Relaxed structures from a DFT study of a Si dangling bond (backed by two Si and one Ge) near the interface of HfO2/SiO2 on Si0.75Ge0.25(001) strained to Si

They can include metastable forms and reference structures, such as a clean host or a free molecule. Learned potentials proposed many of the starting structures, and made any amorphous part.

A reaction's end (Ge22H6Hf33NO130Si100, net moment 1 μB), relaxed in r2SCAN:
292
Lattice="10.8885 0 0 0 10.8885 0 1.0626 -0.3853 38.1647" pbc="T T T"
O 2.849 2.767 0.077
O 8.318 8.137 0.126
Si 4.054 3.865 0.223
Si 9.482 9.274 0.202
Si 1.6 1.751 0.328
Si 2.005 7.062 0.295
Si 4.078 9.392 0.281
Si 7.211 6.983 0.404
Si 7.509 1.805 0.488
Si 9.15 3.575 0.486
Ge 2.835 0.06 1.542
Si 0.251 8.142 1.5
Si 8.521 0.054 1.636
Si 5.683 2.778 1.607
Si 3.077 5.509 1.638
Ge 5.596 8.184 1.631
Ge 8.311 5.393 1.734
Ge 0.074 2.758 1.765
Si 4.303 1.379 2.939
Ge 1.565 4.214 2.997
Si 9.817 6.793 2.963
Si 1.528 9.524 2.969
Ge 7.028 9.616 2.97
Si 6.923 4.093 3.133
Si 4.343 6.807 3.109
Si 9.774 1.295 3.174
Ge 8.411 8.164 4.349
Si 5.622 0.044 4.374
Ge 2.94 2.741 4.359
Si 8.353 2.715 4.425
Si 0.211 5.51 4.436
Si 2.919 8.2 4.368
Si 0.268 -0.043 4.468
Si 5.659 5.474 4.513
Si 1.597 1.369 5.802
Si 6.987 1.369 5.755
Si 4.268 4.11 5.787
Si 9.741 4.097 5.777
Si 7.05 6.832 5.821
Si 1.577 6.855 5.758
Si 4.293 9.549 5.765
Si 9.753 9.523 5.776
Ge 8.372 0.008 7.14
Ge 5.619 2.716 7.143
Si 2.974 0.041 7.163
Si 0.216 2.734 7.156
Ge 2.918 5.489 7.168
Si 8.418 5.474 7.168
Ge 11.079 8.149 7.172
Si 5.665 8.198 7.161
Si 9.755 1.374 8.535
Si 1.551 4.103 8.543
Ge 7.006 4.12 8.535
Ge 1.579 9.569 8.546
Si 4.302 1.365 8.584
Si 4.329 6.832 8.553
Si 9.732 6.799 8.598
Si 7.02 9.536 8.554
Si 5.706 0.025 9.929
Si 11.054 0 9.925
Ge 8.366 2.704 9.947
Si 2.949 2.783 9.892
Si 11.107 5.448 9.945
Si 5.643 5.467 9.941
Si 8.365 8.184 9.939
Ge 2.971 8.191 9.973
Si 1.587 1.384 11.16
Si 4.309 4.103 11.331
Si 9.715 4.114 11.281
Si 1.569 6.808 11.329
Si 7.001 6.822 11.287
Si 4.405 9.57 11.31
Si 7.01 1.34 11.391
Si 9.695 9.544 11.354
Ge 11.05 2.641 12.539
Ge 3.023 0.122 12.559
Si 5.664 2.737 12.727
Si 2.974 5.505 12.686
Ge 8.366 5.487 12.695
Si 11.099 8.185 12.679
Si 8.33 -0.033 12.808
Ge 5.684 8.159 12.754
Ge 1.563 4.044 13.869
Si 1.659 9.595 13.866
Si 9.769 1.308 14.075
Si 7.004 4.101 14.12
Si 9.769 6.85 14.095
Si 4.231 6.858 14.178
Si 4.578 1.499 14.439
Ge 7.027 9.496 14.351
Si 10.938 5.194 15.236
Si 0.563 0.173 15.296
Si 2.654 2.519 15.256
Si 8.711 2.971 15.318
Si 3.21 8.685 15.339
Si 5.852 5.723 15.442
H 5.534 2.03 15.518
Si 5.032 10.25 15.484
Si 8.25 7.816 15.632
O 1.599 1.36 15.737
O 9.822 4.096 15.803
O 7.072 6.719 15.889
H 0.819 5.783 16.352
O 2.962 3.385 16.597
O 8.164 2.22 16.668
O 11.188 10.242 16.702
O 2.437 8.594 16.824
O 5.135 5.356 16.863
O 8.881 8.082 17.133
N 5.301 10.407 17.17
H 6.077 0.033 17.56
Si 1.262 9.349 17.676
H 4.516 10.395 17.806
O 6.447 3.511 18.125
Si 7.852 2.711 18.176
Si 2.559 3.405 18.152
O 10.01 5.919 18.169
O 1.037 3.984 18.301
Si 5.301 4.64 18.291
Si 9.762 7.508 18.376
O 11.19 8.271 18.409
O 2.666 1.911 18.746
O 9.203 3.473 18.687
O 3.809 4.229 18.814
Si 10.47 4.508 18.841
O 1.995 10.264 18.802
O 7.474 1.44 19.086
O 5.936 5.583 19.451
Si 2.055 0.75 19.671
O 8.98 7.741 19.808
O 11.429 1.234 20.029
O 6.648 10.068 20.147
Si 7.522 0.537 20.418
O 10.688 4.774 20.409
O 9.109 0.238 20.636
O 2.914 0.563 21.023
Si 6.37 5.184 20.964
Si 10.385 1.017 21.219
O 7.809 4.52 21.244
Si 9.177 7.986 21.402
Hf 5.983 8.786 21.471
O 5.264 4.152 21.589
O 6.37 6.653 21.676
O 7.043 1.23 21.787
O 3.231 5.749 21.823
O 10.345 8.949 21.767
Hf 9.688 4.452 22.009
O 4.132 8.22 22.041
O 10.032 2.408 22.053
O 7.836 8.568 22.227
O 2.833 3.131 22.318
Si 3.869 4.356 22.346
O 9.3 6.575 22.254
O 1.534 7.69 22.312
O 11.056 0.276 22.497
Si 2.997 7.176 22.532
O 5.382 10.267 22.731
Hf 3.129 1.025 22.937
O 11.274 4.804 23.314
Hf 0.683 9.226 23.292
O 2.576 9.947 23.446
Hf 7.563 6.631 23.504
Hf 6.564 0.846 23.683
O 4.883 1.944 23.736
O 1.583 1.807 23.899
O 3.824 4.587 24.006
O 6.453 4.997 23.979
Hf 10.427 1.531 24.119
O 8.843 4.858 24.119
O 8.398 1.975 24.154
O 3.331 7.197 24.206
O 5.862 7.607 24.207
Hf 1.831 3.821 24.337
Hf 4.425 9.188 24.288
O 11.45 7.82 24.826
Hf 10.415 6.026 24.897
O 10.623 10.594 24.893
O 8.717 7.447 24.953
O 6.21 10.142 25.044
Hf 5.022 5.91 25.144
O 3.704 0.323 25.218
Hf 7.486 3.596 25.173
O 10.986 3.06 25.421
O 1.365 5.47 25.63
O 6.567 1.664 25.693
Hf 4.526 2.185 25.875
O 2.704 3.002 26.061
O 5.571 3.998 26.089
Hf 2.144 7.306 26.173
O 3.703 8.761 26.19
O 6.687 6.259 26.48
O 3.745 6.011 26.668
O 8.591 9.76 26.682
O 9.776 5.984 26.771
Hf 6.807 -0.255 26.911
Hf 8.285 7.576 26.947
O 1.444 0.764 27.008
O 1.269 9.109 27.03
Hf 10.51 10.409 26.951
O 7.982 3.745 27.064
Hf 3.008 10.462 27.066
O 9.912 1.441 27.193
Hf 0.927 2.703 27.319
O 4.681 0.881 27.508
O 6.481 8.807 27.712
Hf 6.497 4.905 28.052
O 1.934 6.893 28.232
O 9.961 7.935 28.181
O 7.253 1.124 28.343
O 10.377 3.902 28.36
Hf 8.864 2.484 28.536
O 2.229 3.78 28.479
O 4.893 3.66 28.616
Hf 3.368 5.46 28.655
O 8.01 6.162 28.708
Hf 9.942 5.842 28.912
O 5.213 6.379 29.005
O 2.759 9.709 29.027
O 10.608 10.323 29.033
Hf 0.821 8.5 29.138
Hf 5.587 1.87 29.36
O 0.913 1.856 29.505
Hf 5.755 8.318 29.546
O 7.288 3.458 29.561
O 5.4 10.474 29.816
O 3.718 1.495 30.051
O 11.057 6.924 30.273
O 9.265 1.867 30.43
Hf 2.346 2.957 30.359
O 2.894 5.1 30.54
O 7.372 8.194 30.523
Hf 10.888 0.478 30.743
Hf 3.598 10.351 30.678
O 9.527 4.654 30.892
O 4.393 8.458 31.045
O 0.906 9.349 31.046
O 5.84 2.492 31.393
Hf 7.917 3.231 31.552
O 1.936 0.844 31.757
O 1.043 3.674 31.81
Si 10.564 4.491 32.112
Si 7.699 8.392 32.093
O 3.491 3.367 32.228
O 7.062 4.917 32.226
Hf 11.152 7.855 32.3
O 9.87 0.082 32.434
O 2.381 7.199 32.416
O 9.16 7.83 32.36
O 7.451 9.94 32.465
Hf 2.501 5.17 32.617
Si 4.822 2.587 32.669
O 7.793 1.693 32.785
O 11.222 5.8 32.78
O 6.487 7.579 32.908
O 3.199 9.824 32.855
O 4.252 1.102 33.036
Si 8.396 0.233 33.078
Si 2.737 0.463 33.146
O 4.712 5.93 33.095
Hf 4.042 7.938 33.116
O 9.741 3.573 33.209
Si 6.362 5.925 33.242
O 5.433 3.306 34.001
O 11.188 8.71 34.089
O 1.914 0.769 34.464
O 2.428 5.176 34.579
O 8.251 0.049 34.701
O 7.175 5.827 34.654
Si 9.966 3.421 34.871
O 3.404 7.591 34.972
O 11.495 2.873 35.205
O 8.775 2.492 35.41
O 9.627 4.901 35.411
O 9.249 7.458 35.394
O 3.477 2.533 35.477
Si 5.105 2.786 35.529
Si 10.748 8.125 35.52
Si 1.945 1.952 35.583
Si 8.479 6.048 35.611
Si 2.428 6.429 35.6
Si 7.794 1.224 35.711
O 6.181 1.551 35.663
O 11.809 6.959 35.879
O 5.442 3.782 36.778
O 10.812 9.201 36.768
O 1.853 1.264 37.046
O 2.841 5.857 37.068
O 7.869 5.972 37.114
O 8.119 0.76 37.214
H 5.793 9.579 37.239
H 10.711 3.626 37.333
O 4.026 7.909 37.969

A reaction's end (Ge22H6Hf33NO130Si100, net moment 1 μB), relaxed in r2SCAN:
292
Lattice="10.8885 0 0 0 10.8885 0 1.0626 -0.3853 38.1647" pbc="T T T"
O 2.855 2.763 0.119
Si 4.061 3.861 0.214
O 8.325 8.133 0.159
Si 9.491 9.268 0.183
Si 1.603 1.747 0.325
Si 2.013 7.052 0.271
Si 4.089 9.389 0.269
Si 7.218 6.975 0.39
Si 7.516 1.797 0.469
Si 9.161 3.569 0.474
Ge 2.843 0.052 1.542
Si 0.262 8.136 1.489
Si 8.531 0.051 1.628
Si 5.696 2.773 1.604
Si 3.082 5.506 1.633
Ge 5.603 8.179 1.63
Ge 8.318 5.381 1.731
Ge 0.076 2.752 1.771
Si 4.313 1.372 2.927
Si 9.826 6.786 2.945
Ge 1.573 4.21 2.986
Si 1.534 9.515 2.962
Ge 7.037 9.613 2.958
Si 6.931 4.086 3.131
Si 4.347 6.804 3.102
Si 9.777 1.288 3.172
Ge 8.419 8.155 4.343
Si 5.63 0.038 4.374
Ge 2.948 2.732 4.356
Si 8.359 2.709 4.429
Si 0.213 5.502 4.433
Si 2.925 8.196 4.368
Si 5.664 5.47 4.509
Si 0.273 10.838 4.465
Si 1.581 6.845 5.749
Si 1.603 1.362 5.795
Si 6.992 1.361 5.752
Si 4.275 4.101 5.778
Si 9.75 4.09 5.775
Si 7.057 6.825 5.814
Si 4.301 9.543 5.761
Si 9.757 9.513 5.766
Ge 8.373 -0.007 7.142
Ge 5.628 2.714 7.149
Si 2.982 0.037 7.162
Si 0.226 2.726 7.159
Ge 2.92 5.472 7.166
Si 8.423 5.466 7.168
Ge 11.083 8.14 7.172
Si 5.674 8.189 7.163
Si 9.755 1.363 8.523
Si 1.558 4.093 8.549
Ge 7.016 4.116 8.538
Si 4.335 6.812 8.54
Ge 1.587 9.56 8.533
Si 4.308 1.363 8.581
Si 9.736 6.79 8.594
Si 7.023 9.525 8.562
Si 5.705 0.021 9.935
Si 11.057 -0.008 9.916
Si 2.966 2.782 9.907
Si 8.374 8.17 9.948
Ge 8.372 2.689 9.957
Si 11.108 5.438 9.951
Si 5.649 5.462 9.956
Ge 2.977 8.167 9.956
Si 1.577 1.381 11.136
Si 9.713 4.105 11.284
Si 1.578 6.795 11.32
Si 7 6.82 11.3
Si 9.713 9.53 11.346
Si 4.39 9.55 11.283
Si 7.014 1.33 11.4
Si 4.33 4.098 11.362
Ge 2.982 0.092 12.534
Ge 11.072 2.644 12.553
Si 2.993 5.521 12.703
Ge 8.341 5.452 12.721
Si 11.11 8.163 12.68
Si 8.345 -0.051 12.795
Si 5.678 2.717 12.781
Ge 5.695 8.192 12.768
Ge 1.577 4.063 13.876
Si 1.662 9.57 13.875
Si 9.78 1.292 14.049
Si 4.313 1.315 14.105
Si 9.762 6.832 14.078
Si 6.994 4.078 14.195
Si 4.243 6.899 14.183
Ge 7.036 9.533 14.363
Si 2.645 2.495 15.246
Si 10.938 5.194 15.245
Si 0.553 0.153 15.298
Si 8.734 2.922 15.343
Si 3.261 8.745 15.371
Si 5.842 5.756 15.471
Si 5.047 10.412 15.493
Si 8.271 7.833 15.623
O 1.564 1.366 15.711
O 9.841 4.069 15.774
O 7.085 6.742 15.85
H 0.832 5.801 16.338
O 3.04 3.316 16.575
O 8.242 2.12 16.675
O 11.191 10.223 16.688
O 2.471 8.635 16.824
O 5.099 5.463 16.882
N 5.162 -0.026 17.132
O 8.921 8.09 17.096
H 5.655 0.801 17.433
Si 1.278 9.359 17.693
O 6.44 3.502 17.799
H 5.183 10.163 17.864
Si 7.845 2.738 18.137
Si 2.576 3.387 18.136
O 10.045 5.919 18.104
O 1.055 3.994 18.227
Si 5.329 4.61 18.243
Si 9.789 7.499 18.355
O 11.224 8.244 18.372
O 9.19 3.525 18.604
O 2.648 1.909 18.738
O 3.838 4.205 18.77
Si 10.487 4.514 18.809
O 1.946 10.282 18.824
O 7.38 1.625 19.177
O 6.073 5.381 19.431
H 5.305 8.063 19.561
Si 2.031 0.768 19.692
O 8.994 7.729 19.755
O 11.412 1.28 20.028
O 6.591 10.233 20.2
O 10.69 4.759 20.371
Si 7.484 0.651 20.474
O 9.079 0.336 20.589
O 2.877 0.576 21.034
Si 6.375 5.1 20.995
Si 10.364 1.057 21.22
Hf 5.861 8.683 21.193
O 7.819 4.465 21.304
Si 9.133 7.992 21.362
O 5.24 4.092 21.594
O 6.3 6.58 21.661
O 10.296 8.956 21.746
O 3.284 5.79 21.827
O 7.067 1.335 21.861
Hf 9.708 4.48 22.019
O 10.044 2.443 22.069
O 7.736 8.518 22.075
O 9.284 6.583 22.215
O 4.154 8.291 22.195
O 2.812 3.155 22.332
O 1.552 7.73 22.283
Si 3.862 4.367 22.366
O 10.996 0.278 22.488
Si 3 7.196 22.564
O 5.061 10.562 22.769
Hf 3.204 0.989 22.949
O 11.293 4.836 23.31
Hf 0.648 9.235 23.28
Hf 7.527 6.664 23.46
O 2.503 9.979 23.518
Hf 6.47 0.89 23.692
O 4.864 2.097 23.825
O 1.587 1.792 23.911
O 3.805 4.619 24.018
O 6.454 5.016 23.983
Hf 10.427 1.537 24.117
O 8.848 4.865 24.1
O 8.404 2.004 24.197
O 3.301 7.188 24.231
O 5.858 7.599 24.245
Hf 4.447 9.214 24.242
Hf 1.832 3.799 24.324
O 11.432 7.819 24.808
Hf 10.41 6.025 24.895
O 8.697 7.445 24.936
O 10.602 10.592 24.892
O 6.265 10.119 24.968
O 3.743 0.361 25.247
Hf 7.499 3.609 25.159
Hf 5.019 5.924 25.151
O 10.976 3.082 25.418
O 1.349 5.478 25.646
O 6.553 1.651 25.725
Hf 4.521 2.23 25.924
O 2.686 3.025 26.08
O 5.584 4.025 26.107
Hf 2.138 7.316 26.147
O 3.691 8.781 26.16
O 6.678 6.27 26.51
O 3.74 6.023 26.68
O 8.586 9.75 26.687
O 9.744 5.981 26.767
Hf 6.805 -0.247 26.861
Hf 8.271 7.573 26.926
Hf 10.506 10.411 26.933
O 1.436 0.77 27.009
O 1.255 9.108 27.023
Hf 3.011 10.468 27.039
O 7.976 3.736 27.068
O 9.911 1.443 27.188
Hf 0.915 2.712 27.299
O 4.678 0.868 27.543
O 6.449 8.826 27.701
Hf 6.482 4.893 28.046
O 1.921 6.895 28.233
O 9.954 7.922 28.181
O 7.255 1.09 28.345
O 10.363 3.895 28.367
Hf 8.848 2.473 28.519
O 2.207 3.788 28.491
O 4.879 3.623 28.6
Hf 3.347 5.47 28.641
O 7.999 6.142 28.724
Hf 9.928 5.841 28.895
O 5.197 6.37 29.016
O 2.761 9.694 29.009
O 10.6 10.318 29.033
Hf 0.815 8.496 29.118
Hf 5.579 1.831 29.351
O 0.91 1.85 29.524
Hf 5.742 8.318 29.526
O 7.269 3.431 29.563
O 5.383 10.464 29.85
O 3.707 1.481 30.074
O 11.043 6.925 30.28
O 9.252 1.856 30.431
Hf 2.348 2.953 30.351
O 2.899 5.101 30.548
O 7.36 8.202 30.514
Hf 10.879 0.475 30.73
Hf 3.566 10.334 30.668
O 9.512 4.635 30.91
O 4.378 8.44 31.046
O 0.927 9.344 31.037
O 5.838 2.468 31.406
Hf 7.907 3.212 31.532
O 1.931 0.831 31.779
O 1.044 3.673 31.812
Si 10.561 4.481 32.115
Si 7.692 8.396 32.079
O 3.488 3.362 32.239
O 7.065 4.901 32.235
Hf 11.146 7.846 32.265
O 9.87 0.067 32.438
O 2.372 7.193 32.423
O 9.153 7.839 32.361
O 7.44 9.94 32.472
Hf 2.493 5.164 32.597
Si 4.817 2.579 32.67
O 7.803 1.696 32.811
O 11.212 5.794 32.784
O 6.489 7.572 32.903
O 3.209 9.817 32.874
Si 8.398 0.228 33.072
O 4.246 1.11 33.089
O 4.714 5.922 33.101
Hf 4.044 7.931 33.09
Si 2.739 0.453 33.154
O 9.762 3.559 33.231
Si 6.363 5.921 33.232
O 5.43 3.305 34.007
O 11.197 8.692 34.081
O 1.918 0.757 34.483
O 2.422 5.162 34.577
O 8.257 0.038 34.705
O 7.177 5.826 34.655
Si 9.975 3.413 34.875
O 3.414 7.586 34.976
O 11.5 2.867 35.242
O 8.792 2.484 35.445
O 9.629 4.888 35.437
O 9.258 7.448 35.413
O 3.482 2.526 35.519
Si 5.108 2.779 35.521
Si 10.762 8.111 35.502
Si 1.95 1.945 35.584
Si 8.482 6.039 35.599
Si 2.437 6.423 35.577
Si 7.801 1.217 35.7
O 6.189 1.551 35.683
O 11.823 6.958 35.907
O 5.445 3.775 36.784
O 10.812 9.194 36.761
O 1.855 1.257 37.061
O 2.854 5.845 37.059
O 7.868 5.97 37.114
O 8.116 0.742 37.215
H 5.806 9.581 37.233
H 10.747 3.643 37.342
O 4.038 7.904 37.978

A reaction's end (Ge22H6Hf33NO130Si100, net moment 1 μB), relaxed in r2SCAN:
292
Lattice="10.8885 0 0 0 10.8885 0 1.0626 -0.3853 38.1647" pbc="T T T"
O 2.83 2.771 0.076
O 8.297 8.141 0.123
Si 4.037 3.866 0.223
Si 9.464 9.275 0.2
Si 1.582 1.753 0.326
Si 1.984 7.061 0.294
Si 4.053 9.394 0.275
Si 7.193 6.985 0.398
Si 7.49 1.806 0.487
Si 9.128 3.576 0.483
Ge 2.812 0.06 1.538
Si 0.229 8.14 1.498
Si 8.5 0.055 1.634
Si 5.663 2.777 1.606
Si 3.056 5.51 1.637
Ge 5.572 8.184 1.622
Ge 8.289 5.394 1.73
Ge 0.052 2.759 1.76
Si 4.277 1.379 2.935
Ge 1.541 4.216 2.993
Si 9.792 6.794 2.96
Si 1.503 9.526 2.965
Ge 7 9.617 2.963
Si 6.9 4.096 3.131
Si 4.32 6.812 3.106
Si 9.751 1.299 3.17
Ge 8.381 8.162 4.341
Si 5.594 0.044 4.369
Ge 2.913 2.739 4.353
Si 8.329 2.717 4.422
Si 0.184 5.511 4.431
Si 2.893 8.204 4.364
Si 0.24 -0.041 4.464
Si 5.633 5.478 4.508
Si 6.957 1.372 5.747
Si 1.569 1.372 5.799
Si 4.239 4.112 5.777
Si 9.716 4.099 5.776
Si 7.023 6.832 5.821
Si 1.547 6.86 5.751
Si 9.716 9.527 5.764
Si 4.264 9.552 5.763
Ge 8.336 0.01 7.131
Ge 5.591 2.723 7.134
Si 2.943 0.045 7.161
Si 11.077 2.735 7.157
Ge 2.885 5.485 7.155
Si 8.389 5.47 7.169
Si 5.636 8.199 7.158
Ge 11.038 8.152 7.157
Si 9.714 1.375 8.526
Si 1.524 4.108 8.544
Ge 6.981 4.114 8.54
Si 4.297 6.823 8.537
Ge 1.528 9.577 8.529
Si 4.272 1.378 8.574
Si 9.701 6.802 8.592
Si 6.985 9.542 8.553
Si 5.669 0.04 9.921
Si 11.007 0.009 9.916
Si 2.928 2.794 9.894
Si 5.611 5.468 9.936
Si 11.072 5.451 9.943
Ge 2.917 8.171 9.928
Si 8.336 8.19 9.931
Ge 8.336 2.692 9.961
Si 1.525 1.41 11.132
Si 4.307 9.588 11.241
Si 9.678 4.125 11.284
Si 1.54 6.803 11.325
Si 6.959 6.843 11.278
Si 6.976 1.329 11.413
Si 4.295 4.109 11.35
Si 9.661 9.541 11.354
Ge 2.925 0.118 12.509
Ge 11.045 2.684 12.549
Si 2.965 5.527 12.693
Ge 8.308 5.49 12.69
Ge 5.572 8.188 12.664
Si 11.068 8.177 12.67
Si 8.31 -0.044 12.82
Si 5.635 2.725 12.767
Ge 1.569 4.068 13.898
Si 1.609 9.592 13.865
Si 4.293 1.29 14.083
Si 9.759 1.335 14.05
Si 9.721 6.854 14.075
Si 6.97 4.106 14.153
Si 4.217 6.903 14.179
Ge 7.298 9.88 14.837
Si 2.647 2.477 15.234
Si 10.918 5.225 15.226
Si 0.522 0.177 15.301
Si 8.707 2.99 15.318
Si 3.212 8.739 15.327
Si 5.841 5.771 15.438
Si 5.005 10.356 15.472
Si 8.272 7.845 15.664
H 7.903 0.021 15.836
O 1.56 1.364 15.752
O 9.814 4.12 15.8
O 7.045 6.79 15.85
H 0.786 5.845 16.336
O 3.085 3.276 16.582
O 8.17 2.256 16.677
O 11.165 10.24 16.711
O 2.446 8.637 16.814
O 5.144 5.405 16.869
O 8.921 8.002 17.167
N 5.127 10.661 17.156
H 5.892 0.283 17.572
Si 1.262 9.361 17.678
H 4.31 10.661 17.747
Si 2.624 3.366 18.127
O 6.501 3.574 18.121
Si 7.883 2.735 18.19
O 1.096 3.946 18.249
O 10.088 5.884 18.21
Si 5.329 4.675 18.288
Si 9.815 7.467 18.405
O 11.227 8.26 18.422
O 9.262 3.444 18.7
O 2.724 1.896 18.772
O 3.844 4.225 18.792
Si 10.546 4.462 18.846
O 1.986 10.277 18.81
O 7.461 1.476 19.1
O 5.938 5.617 19.461
Si 2.075 0.751 19.691
O 9.018 7.708 19.825
O 0.573 1.271 20.049
O 6.678 10.072 20.147
Si 7.543 0.547 20.415
O 10.774 4.703 20.418
O 9.137 0.259 20.607
O 2.93 0.544 21.04
Si 6.393 5.195 20.963
Si 10.402 1.03 21.222
O 7.841 4.537 21.22
Si 9.203 7.981 21.413
Hf 6.007 8.791 21.469
O 5.293 4.156 21.59
O 6.393 6.657 21.687
O 7.076 1.223 21.798
O 3.254 5.747 21.824
O 10.367 8.953 21.765
Hf 9.719 4.455 22
O 4.158 8.219 22.047
O 10.036 2.409 22.069
O 7.86 8.565 22.23
O 2.862 3.127 22.318
Si 3.895 4.354 22.346
O 9.333 6.573 22.269
O 1.556 7.692 22.309
O 11.063 0.277 22.498
Si 3.019 7.175 22.531
O 5.406 10.265 22.733
Hf 3.15 1.024 22.95
O 11.295 4.804 23.314
Hf 0.703 9.226 23.293
Hf 7.582 6.628 23.509
O 2.595 9.944 23.453
Hf 6.584 0.842 23.69
O 4.907 1.945 23.74
O 1.597 1.808 23.898
O 3.845 4.586 24.006
O 6.472 4.994 23.981
Hf 10.441 1.531 24.123
O 8.861 4.851 24.12
O 8.413 1.969 24.166
O 3.35 7.194 24.206
O 5.882 7.604 24.215
Hf 1.851 3.821 24.337
Hf 4.446 9.182 24.287
O 11.468 7.817 24.822
Hf 10.432 6.023 24.897
O 10.64 10.591 24.894
O 8.735 7.445 24.957
O 6.224 10.14 25.049
Hf 5.039 5.908 25.146
O 3.718 0.328 25.217
Hf 7.504 3.594 25.176
O 11.002 3.062 25.42
O 1.382 5.469 25.63
O 6.583 1.66 25.703
Hf 4.543 2.186 25.88
O 2.72 3.001 26.061
O 5.588 3.998 26.092
Hf 2.159 7.306 26.172
O 3.717 8.763 26.188
O 6.703 6.256 26.483
O 3.761 6.011 26.669
O 8.604 9.758 26.684
O 9.793 5.982 26.772
Hf 6.82 -0.257 26.916
Hf 8.298 7.574 26.949
O 1.456 0.764 27.007
O 1.281 9.108 27.029
Hf 10.522 10.408 26.95
O 7.997 3.744 27.068
Hf 3.02 10.462 27.064
O 9.923 1.44 27.19
Hf 0.939 2.703 27.318
O 4.692 0.878 27.511
O 6.492 8.804 27.715
Hf 6.51 4.903 28.053
O 1.947 6.893 28.232
O 9.973 7.933 28.182
O 7.265 1.12 28.349
O 10.39 3.899 28.361
Hf 8.877 2.481 28.537
O 2.24 3.778 28.479
O 4.903 3.657 28.614
Hf 3.379 5.457 28.654
O 8.023 6.159 28.709
Hf 9.955 5.84 28.912
O 5.224 6.376 29.007
O 2.77 9.71 29.025
O 10.619 10.322 29.032
Hf 0.833 8.498 29.138
Hf 5.596 1.868 29.362
O 0.92 1.854 29.504
Hf 5.76 8.317 29.546
O 7.297 3.455 29.561
O 5.408 10.474 29.819
O 3.725 1.495 30.052
O 11.068 6.923 30.273
O 9.275 1.867 30.432
Hf 2.352 2.955 30.359
O 2.9 5.099 30.539
O 7.377 8.192 30.522
Hf 10.895 0.476 30.744
Hf 3.605 10.351 30.678
O 9.532 4.655 30.89
O 4.397 8.458 31.045
O 0.913 9.348 31.045
O 5.845 2.493 31.395
Hf 7.923 3.23 31.552
O 1.942 0.844 31.756
O 1.046 3.675 31.808
Si 10.568 4.491 32.11
Si 7.703 8.39 32.092
O 3.493 3.366 32.227
O 7.063 4.916 32.221
Hf 11.156 7.855 32.299
O 9.874 0.079 32.433
O 2.383 7.2 32.416
O 9.163 7.826 32.357
O 7.455 9.937 32.464
Hf 2.505 5.171 32.615
Si 4.825 2.588 32.669
O 7.797 1.69 32.782
O 11.225 5.8 32.779
O 6.489 7.577 32.905
O 3.204 9.825 32.856
O 4.255 1.103 33.038
Si 8.399 0.231 33.076
Si 2.741 0.463 33.145
O 4.712 5.929 33.091
Hf 4.044 7.938 33.117
O 9.741 3.574 33.205
Si 6.362 5.924 33.237
O 5.431 3.31 34.001
O 11.185 8.712 34.087
O 1.912 0.769 34.459
O 2.426 5.175 34.576
O 8.25 0.049 34.699
O 7.171 5.824 34.651
Si 9.962 3.421 34.869
O 3.403 7.588 34.972
O 11.491 2.874 35.202
O 8.77 2.493 35.407
O 9.623 4.901 35.408
O 9.244 7.457 35.39
O 3.472 2.532 35.474
Si 5.099 2.787 35.528
Si 10.743 8.126 35.517
Si 1.94 1.953 35.579
Si 8.474 6.047 35.608
Si 2.424 6.428 35.597
Si 7.788 1.225 35.707
O 6.176 1.551 35.659
O 11.805 6.961 35.875
O 5.433 3.781 36.779
O 10.801 9.2 36.766
O 1.841 1.264 37.041
O 2.829 5.853 37.066
O 7.859 5.971 37.108
O 8.108 0.761 37.211
H 5.768 9.581 37.232
H 10.689 3.626 37.329
O 4 7.912 37.965
